Compound	Symmetry	System	Functional	Remark	Result
LaTlInBiSe4	P2/m	-	rSCAN	-	directionally averaged hole effective mass (harmonic mean) 0.335 m_0
Sc1 Si1 Te3	P-31m	-	r²SCAN+rVV10	-	directionally averaged hole effective mass (harmonic mean) 0.301 m_0
Na2SnGeF4Br2	Pm	-	rSCAN	doubtful	directionally averaged hole effective mass (harmonic mean) 1.668 m_0
Ba5 S1 Se4	Immm	-	PBEsol+D3(BJ)	-	directionally averaged hole effective mass (harmonic mean) 0.422 m_0
Ga1 In1 Se3	P21/m	-	GAM	-	directionally averaged hole effective mass (harmonic mean) 0.631 m_0
LiGaSeS	I212121	-	GGA-PBEsol	-	directionally averaged hole effective mass (harmonic mean) 0.510 m_0; G_Hill 18.64 GPa; modulus of elasticity (Hill average) 48.87 GPa; frequency of the highest optical mode at Γ in the computed cell 379.5 cm⁻¹; median of the energy distribution of optical transitions 5.683 eV; ΔH_mix relative to LiGaS2 (I-42d) and LiGaSe2 (I-42d) 3.289 meV per atom
Ag3 Bi3 S8 Zr1	R-3m	-	HSE06	-	directionally averaged hole effective mass (harmonic mean) 0.254 m_0
Ge1 O4 Si1	C2	-	r²SCAN	doubtful	directionally averaged hole effective mass (harmonic mean) 4.264 m_0
As2 Ba1 Cd1 Sr1	Cmc21	-	GGA-PBEsol	-	directionally averaged hole effective mass (harmonic mean) 0.233 m_0; G_Hill 25.36 GPa; modulus of elasticity (Hill average) 63.22 GPa; VRH Poisson's ratio 0.247; aggregate compressional wave velocity V_P 3.703 km/s
Cu2 Ge1 S2 Se1	Cc	-	r²SCAN+D3(BJ)-ATM	doubtful: the gap is so narrow that the bands may be inverted	directionally averaged hole effective mass (harmonic mean) 0.171 m_0
In2 Se1 Te1	Cm	sheet, 4 layers	rVV10	-	directionally averaged hole effective mass (harmonic mean) 0.446 m_0
Sb1 Se3 Si1	R-3	sheet, 2 layers	r²SCAN+D3(BJ)-ATM+SOC	-	directionally averaged hole effective mass (harmonic mean) 0.856 m_0
CuP2BiSe6	R-3	sheet, 2 layers	rev-vdW-DF2	-	directionally averaged hole effective mass (harmonic mean) 0.915 m_0
S3 Sn1 Zr1	Pnma	-	GGA-PBEsol	-	directionally averaged hole effective mass (harmonic mean) 0.636 m_0
Br5 Ge2 I1 Sr1	Cm	-	r²SCAN+rVV10	-	directionally averaged hole effective mass (harmonic mean) 1.984 m_0; ΔH_mix relative to SrGe2Br6 (C2/m) and SrGe2I6 (C2/m) 0.163 meV per atom
Cd1 Mg1 Te2	Cm	-	LDA	-	directionally averaged hole effective mass (harmonic mean) 0.265 m_0